| Crystal | Symmetry | Functional | Remark | E_f [eV/atom] | experiment |
|---|---|---|---|---|---|
| rhombohedral B13P2 | R-3m | r2SCAN-L | doubtful: it includes the strain energy of another functional's geometry | 0.1 | formation enthalpy = -167 kJ/mol (298 K) |